- gas-phase reaction Si(vinyl)(NMe2)3 → SiH(NMe2)3 + C2H2: PBE0-D3(BJ) (remark: not checked against measurements) enthalpy of reaction at 298 K 203.7 kJ mol⁻¹, entropy change of the reaction at 298 K and 1 bar 144 J/(mol K)
- gas-phase reaction SiCl3N(C(CH3)(NCH3))(CH3) → CH3NC(CH3)NCH2 + SiHCl3: PBE0-D3(BJ) (remark: not checked against measurements) enthalpy of reaction at 298 K 227.6 kJ mol⁻¹, Δ_rS(298 K, 1 bar) 186 J/(mol K)
- gas-phase reaction CF2CCHC(CF2)OH → CF2CCCCF2 + H2O: optB88-vdW//PBE0-D3(BJ) (remark: not checked against measurements) enthalpy of reaction at 298 K 104.0 kJ mol⁻¹
- gas-phase reaction Al(CH3CH(CH3)O)I2 → AlHI2 + CH3C(CH3)O: CCSD(T)//PBE0-D3(BJ) (remark: not checked against measurements) enthalpy of reaction at 298 K 186.1 kJ mol⁻¹
- the gas-phase protolysis TiF4 + HN(CH3)2 → Ti(N(CH3)2)F3 + HF: CCSD(T)//ωB97X-D3(BJ) (remark: the same calculation in ωB97M-V missed its lab check on transition metals' reaction enthalpies) ΔH_rxn at 298 K 55.3 kJ mol⁻¹
- metathesis reaction AlH(CH3)2 + SiH2Cl2 → AlH2(CH3) + SiHCl2CH3 in the gas phase: r2SCAN-D4//ωB97X-D3(BJ) (remark: not checked against measurements) ΔH_rxn at 298 K -14.1 kJ mol⁻¹
- gas-phase protolysis CuCl + (CH3)3CNH2 → Cu((CH3)3CNH) + HCl: r2SCAN-D4//ωB97X-D3(BJ) (remark: the same calculation in ωB97M-V missed its lab check on transition metals' reaction enthalpies) ΔH_rxn at 298 K 118.9 kJ mol⁻¹
- gas-phase reaction TaCl4(NHMe) → TaHCl4 + HN=CH2: ωB97M-V//PBE0-D3(BJ) (remark: not checked against measurements) enthalpy of reaction at 298 K 216.0 kJ mol⁻¹, ΔG_rxn at 298 K and 1 bar 170 kJ mol⁻¹, ΔG_rxn at 500 K and 1 bar 138 kJ mol⁻¹, ΔG_rxn at 700 K and 1 bar 106 kJ mol⁻¹
- the gas-phase reaction Al(C2H5)Cl2 → Al(C2H5)Cl + Cl: CCSD(T)//PBE0-D3(BJ) (remark: not checked against measurements) enthalpy of reaction at 298 K 492.9 kJ mol⁻¹
- the gas-phase insertion GeCl4 + SiCl2 → GeCl3SiCl3: CCSD(T)//ωB97X-D3(BJ) ΔH_rxn at 298 K -185.1 kJ mol⁻¹
- the gas-phase reaction Hf(CH3)2Cp2 → Hf(CH3)2Cp + Cp: PBE0-D3(BJ) (remark: not checked against measurements) enthalpy of reaction at 298 K 424.3 kJ mol⁻¹, Δ_rS(298 K, 1 bar) 243 J/(mol K)
- gas-phase reaction SiBrI3 → SiBrI2 + I: RPBE//PBE0-D3(BJ) enthalpy of reaction at 298 K 225.5 kJ mol⁻¹
- gas-phase reaction InEt3 + H2S → InEt2(SH) + C2H6: PBE0-D3(BJ) (remark: not checked against measurements) enthalpy of reaction at 298 K -141.1 kJ mol⁻¹, entropy change of the reaction at 298 K and 1 bar -11 J/(mol K)
- gas-phase proton-transfer reaction NiCl2 + CH3OH → Ni(CH3O)Cl + HCl: PW6B95-D3(BJ)//ωB97X-D3(BJ) (remark: the same calculation in ωB97M-V missed its lab check on transition metals' reaction enthalpies) ΔH_rxn at 298 K 52.3 kJ mol⁻¹
- gas-phase reaction CH2CHCHCO → CH2CHCH + CO: ωB97M(2)//PBE0-D3(BJ) (remark: not checked against measurements; a species has a lower, rearranged form) enthalpy of reaction at 298 K 275.0 kJ mol⁻¹
- gas-phase reaction ZrMe4 + HF → ZrMe3F + CH4: PBE0-D3(BJ) (remark: not checked against measurements) enthalpy of reaction at 298 K -230.9 kJ mol⁻¹, entropy change of the reaction at 298 K and 1 bar 2 J/(mol K)
- the gas-phase protolysis AlH(CH3)2 + HI → AlH(CH3)I + CH4: ωB97M-V//ωB97X-D3(BJ) ΔH_rxn at 298 K -154.2 kJ mol⁻¹, ΔG of reaction at 100 °C and 1 bar -151.1 kJ mol⁻¹, ΔG of reaction at 200 °C and 1 bar -150.4 kJ mol⁻¹, ΔG of reaction at 300 °C and 1 bar -149.5 kJ mol⁻¹, ΔG of reaction at 400 °C and 1 bar -148.4 kJ mol⁻¹
- gas-phase reaction CH2CHCHO → CH2CHCO + H: CCSD(T)//PBE0-D3(BJ) enthalpy of reaction at 298 K 380.6 kJ mol⁻¹
- the gas-phase protolysis SiCl4 + N2H4 → SiCl3NHNH2 + HCl: CCSD(T)//ωB97X-D3(BJ) ΔH_rxn at 298 K 9.9 kJ mol⁻¹
- the gas-phase reaction AlH3(NMe3) + H2O → AlH2(OH)(NMe3) + H2: ωB97M(2)//PBE0-D3(BJ) (remark: not checked against measurements) enthalpy of reaction at 298 K -119.6 kJ mol⁻¹
- gas-phase reaction CH3CHO → CH3 + HCO: r2SCAN+rVV10//PBE0-D3(BJ) enthalpy of reaction at 298 K 331.6 kJ mol⁻¹
- the gas-phase reaction Ag(NEt2) → AgH + EtN=CHMe: ωB97M(2)//PBE0-D3(BJ) (remark: not checked against measurements) enthalpy of reaction at 298 K 32.7 kJ mol⁻¹
- the gas-phase reaction Rh(cod)Cp → Rh(cyclo[CH2CH2CHCHCH2CHCHCH]) + CpH, cod: 1,5-cyclooctadiene: PBE0-D3(BJ) (remark: not checked against measurements; a ground state's spin is unsure) enthalpy of reaction at 298 K 372.1 kJ mol⁻¹, Δ_rS(298 K, 1 bar) 196 J/(mol K)
- gas-phase oxidative addition Ir(EtCp) + H2O → IrH(EtCp)(OH): PBE0-D3(BJ)//ωB97X-D3(BJ) (remark: the same calculation in ωB97M-V missed its lab check on transition metals' reaction enthalpies; strong spin-orbit coupling is left out) ΔH_rxn at 298 K -271.5 kJ mol⁻¹
- the gas-phase oxidative addition Pt(CH3)2 + NH3 → PtH(CH3)2(NH2): ωB97M-V//ωB97X-D3(BJ) (remark: this method missed its lab check on transition metals' reaction enthalpies; a species has a lower, rearranged form) ΔH_rxn at 298 K 18.3 kJ mol⁻¹, ΔG of reaction at 100 °C and 1 bar 70.7 kJ mol⁻¹, ΔG of reaction at 200 °C and 1 bar 84.7 kJ mol⁻¹, ΔG of reaction at 300 °C and 1 bar 98.4 kJ mol⁻¹, ΔG of reaction at 400 °C and 1 bar 111.9 kJ mol⁻¹
- gas-phase silylation reaction SiH2I2 + SiH4 → SiH3SiHI2 + H2: PW6B95-D3(BJ)//ωB97X-D3(BJ) (remark: not checked against measurements) ΔH_rxn at 298 K 0.6 kJ mol⁻¹
- gas-phase reaction MoCl5 + Si(NH2)4 → Mo(NH2)Cl4 + SiCl(NH2)3, second reactant: a molecular model of an amino group; surface modeled: silicon nitride: r2SCAN-D4//ωB97X-D3(BJ) (remark: not checked against measurements) ΔH_rxn at 298 K -62.4 kJ mol⁻¹
- gas-phase reaction SiBr2 → SiBr + Br: r2SCAN-D4//PBE0-D3(BJ) enthalpy of reaction at 298 K 361.6 kJ mol⁻¹
- gas-phase reaction TeMe2 + NH3 → TeMe(NH2) + CH4: ωB97M-V//PBE0-D3(BJ) (remark: not checked against measurements) enthalpy of reaction at 298 K 11.0 kJ mol⁻¹, ΔG_rxn at 298 K and 1 bar 13 kJ mol⁻¹, ΔG_rxn at 500 K and 1 bar 14 kJ mol⁻¹, ΔG_rxn at 700 K and 1 bar 16 kJ mol⁻¹
- the gas-phase ligand exchange NbBr5 + AlCl3 → NbBr4Cl + AlBrCl2: PW6B95-D3(BJ)//ωB97X-D3(BJ) (remark: not checked against measurements) ΔH_rxn at 298 K 2.9 kJ mol⁻¹
- gas-phase reaction iPr-dad → CH3CH(CH3)NCHCHN + CH3CHCH3, iPr-dad: 1,4-diisopropyl-1,4-diazabutadiene: ωB97M(2)//PBE0-D3(BJ) (remark: not checked against measurements) enthalpy of reaction at 298 K 330.6 kJ mol⁻¹
- the gas-phase reaction SiH3N(CH3)2 → SiH2N(CH3)2 + H: ωB97M-V//PBE0-D3(BJ) (remark: not checked against measurements) enthalpy of reaction at 298 K 374.4 kJ mol⁻¹